[SevenNet-l3i5 (machine-learned potential)] ordered Si0.5Ge0.5 (#6): V/N = 21.9 Å³/atom